Simulation summary

Calculations on Sn3NaSbTe5 in R3m with HSE06 yield a magnetization M of 0.0 μB/atom.
Calculations on the (103) facet of Ni3Zr2P3 in Pnma (nonmagnetic calculation) with r²SCAN (remark: perhaps lowered by a distortion) yield a γ_surf of 1.6 J/m².
With PBEsol, we obtain for Nb3Ge2 in P4/mbm an electron-phonon resistivity at 300 K along the direction of highest conductivity of 46.22 micro-ohm cm, an electrical resistivity anisotropy ratio (max/min) of 2.18, a phonon-limited electrical resistivity at 77 K from the Ziman formula of 8.88 micro-ohm cm, a phonon-limited (1/ρ)(dρ/dT) at T = 300 K of 0.362 % per K, a τ_Drude(300 K) of 5.9 fs and a plasma frequency (PBEsol) of 3.82 eV.
Calculations on ZrBa7N6 in Pbcn with r²SCAN yield a modulus of rigidity of 20 GPa and a Young's modulus (Y) of 53 GPa.
With r²SCAN, from the optical spectrum, we obtain for MnTbSi in P4/nmm (wavelength: 633, thickness: 10) an intraband plasma energy ħω_p of 1.18 eV.
Calculations on the (100) facet of TiTe3 in P21/m with r²SCAN+rVV10 yield a γ_surf of 0.3 J/m².
Calculations on Gd2MoO6 in C2/c with r²SCAN+U (remark: without scattering by spins) yield a lattice thermal conductivity along the a axis at 300 K from the Boltzmann transport equation with r2SCAN+U of 2.48 W/(m K), a lattice thermal conductivity along the b axis at 300 K (BTE, r2SCAN+U) of 2.32 W/(m K), a phonon thermal conductivity in the c direction at 300 K from the BTE with r2SCAN+U force constants of 3.24 W/(m K), a r2SCAN+U Boltzmann-transport lattice thermal conductivity κl along the highest-κ direction at 300 K of 3.29 W/(m K) and a r2SCAN+U BTE mean phonon thermal conductivity at 300 K neglecting phonon-isotope scattering of 2.71 W/(m K).
Calculations on mcbirneyite (V2Cu3O8) with Boltzmann equation in r²SCAN+U yield a κC/(κP + κC) at T = 300 K (r2SCAN+U phonon BTE) of 9.63 % and a mean fractional phonon linewidth ⟨Γ/ω⟩ at T = 300 K from r²SCAN+U of 2.6 %.
With r²SCAN, we obtain for VTi2O4 in Imma a ρ of 4.55 g/cm3, a signed distance to the hull of all other phases (positive above) of 92 meV per atom, a cohesive energy of the solid of 6.47 eV per atom and a D(EF) of 0.27 per eV per atom.
Calculations on SnV8 in I4/mmm with isotropic Eliashberg theory in r²SCAN yield a Tc (iso. Eliashberg, r2SCAN) of 13.1 K.
Calculations on Hf3MgN4 in Pm-3m with r²SCAN yield a modulus of rigidity of 190.9 GPa and a Young's modulus (Y) of 460 GPa.
With r²SCAN, from the Fermi surface, we obtain for AuSi in Cmcm a ⟨ωp⟩ of 1.27 eV.